r2SCAN run on Hg2Tl4ClF3 (C222) finished: average distance d_avg from Cl to the 4 nearest atoms = 2.839 Å